Ir2EuGe2 (No. 139) was studied in r2SCAN, where its states at the Fermi level per eV per atom of its element (Eu 5d) equals 0.32, its states at the Fermi level per eV per atom of its element (Eu 4f) equals 0.98, its states at the Fermi level per eV per atom of its element (Ir 5d) equals 0.26, its states at the Fermi level per eV per atom of its element (Ge 4s) equals 0.027 and its states at the Fermi level per eV per atom of its element (Ge 4p) equals 0.15.
Within r2SCAN, AlZn2PtY (No. 44) is found to have an electrons per atom (filled shells, Al 3p) of 2.8 and a band centre from the Fermi level (filled shells, Al 3p) of -3.42 eV.
Within r2SCAN+rVV10 shifted to the HSE06 gap, β-dipotassium ditelluride is found to have a refractive index at long wavelengths of 2.19, an electronic permittivity of 4.79, a refractive index at 589 nm of 2.48, a birefringence at long wavelengths of 0.567, a birefringence at 589 nm of 1.243 and an onset of direct absorption at 1 per μm of 1.49 eV.
Within r2SCAN, Pd2RuLa6 (No. 14) is found to have a states at the Fermi level per eV per atom of its element (La 5d) of 1.10, a states at the Fermi level per eV per atom of its element (La 4f) of 0.10, a states at the Fermi level per eV per atom of its element (Ru 4d) of 0.28 and a states at the Fermi level per eV per atom of its element (Pd 4d) of 0.10.
V5Ga4 (I4/mmm) was studied in r2SCAN, where its permittivity at 633 nm (ε1) equals 13 and its permittivity at 633 nm (ε2) equals 28.
La2Mg4NiIr (Amm2) was studied in r2SCAN, where its absorption of a small sphere in water (400 to 700 nm) equals 16 μm²/μm³ and its absorption of a small sphere in water (700 to 1350 nm) equals 5.7 μm²/μm³.
Within r2SCAN, ZrScLiS4 (No. 74) is found to have a r2SCAN gap without the coupling of 1.40 eV.
Within HSE06, Sn3TiBa4Si12O36 (No. 149) is found to have a calculated band gap of 5.30 eV.
Hf4VIr3 (I4/mmm) was studied in r2SCAN, where its site moments (Hf) equals -0.06 μB and its site moments (V) equals 1.25 μB.
Within r2SCAN, RhCo5Hf6 (No. 12) is found to have a mean Bader basin volume (Hf) of 13.9 Å³, a mean Bader basin volume (Co) of 17.6 Å³ and a mean Bader basin volume (Rh) of 20.5 Å³.
Within r2SCAN, Cu7Rh3 (No. 12) is found to have an electrons per atom (filled shells, Rh 4d) of 8.5, a band centre from the Fermi level (filled shells, Rh 4d) of -2.30 eV, an electrons per atom (filled shells, Cu 3d) of 9.7 and a band centre from the Fermi level (filled shells, Cu 3d) of -2.67 eV.
IrLa2Cl (No. 166) was studied in r2SCAN+rVV10, where its unscreened plasma energy of free electrons equals 2.44 eV, its least unscreened plasma energy over polarisations equals 0.96 eV, its lowest plasmon equals 11.34 eV, its sunlight absorbed by an opaque piece equals 60 %, its daylight through a 10 nm film equals 66 % and its width of hyperbolic range equals 0.00 eV.
Sc2GeAt2 (No. 166) was studied in HSE06, where its calculated band gap equals 0.39 eV.
Within r2SCAN, KAgB2Cl8 (R-3) is found to have a distance to the next valence band of 0.05 eV.
In2MnSe2S2 (No. 160) was studied in r2SCAN+rVV10, where its band centre from the Fermi level (filled shells, Se 4p) equals -3.38 eV, its electrons per atom (filled shells, S 3p) equals 4.8 and its band centre from the Fermi level (filled shells, S 3p) equals -3.42 eV.
Within r2SCAN, In6RhGe2 (No. 189) is found to have a volume of 22.0 Å³ per atom.
Within r2SCAN, ordered Ta0.5Nb0.5 (No. 227) is found to have an absorption of a small sphere in water (400 to 700 nm) of 15 μm²/μm³ and an absorption of a small sphere in water (700 to 1350 nm) of 4.5 μm²/μm³.
BaSF (No. 12) was studied in r2SCAN, where its electron density of states mass equals 3.7 m_e, its effective density of conduction states at 300 K equals 1.8e+20 per cm³, its distance to the next conduction band equals 1.46 eV, its hole mass equals 3.3 m_e, its hole density of states mass equals 9.2 m_e and its effective density of valence states at 300 K equals 7e+20 per cm³.
Within r2SCAN+rVV10, USr2Cs2Se6 (No. 12) is found to have an energy above hull of 68 meV/atom, a cohesive energy of 4.22 eV/atom, a density of 4.70 g/cm³ and a formation energy with spin-orbit coupling of -1.721 eV/atom.
Ga4Pd2RhSr (No. 166) was studied in r2SCAN, where its mean Bader charge (Sr) equals 1.37 e, its mean Bader charge (Rh) equals -0.69 e, its mean Bader charge (Pd) equals -0.78 e and its mean Bader charge (Ga) equals 0.22 e.
Within r2SCAN+rVV10, MgPmRbBr6 (No. 163) is found to have a distance to the next valence band of 0.00 eV.
La2AgZn4In3 (P-4m2) was studied in r2SCAN, where its interband ε2 (3 eV) equals 13 and its interband ε2 (5 eV) equals 6.8.
Sc2CuAg (P4/mmm) was studied in r2SCAN, where its interband ε2 (3 eV) equals 8.1 and its interband ε2 (5 eV) equals 7.2.
Tl3LiO2 (No. 12) was studied in r2SCAN+rVV10, where its electrons per atom (filled shells, Tl 6s) equals 1.5, its band centre from the valence band top (filled shells, Tl 6s) equals -4.13 eV, its electrons per atom (filled shells, Tl 6p) equals 1.0, its band centre from the valence band top (filled shells, Tl 6p) equals -2.93 eV, its electrons per atom (filled shells, O 2p) equals 5.0 and its band centre from the valence band top (filled shells, O 2p) equals -2.11 eV.